DFT results

HSE06 predicts that PrGeH (space group Cmcm) (remark: 4f levels left out) has a calculated electronic band gap of 0.0 eV.

HSE06 predicts that RuAsTe (space group P2$_{1}$/c) has a calculated electronic band gap of 1.6 eV.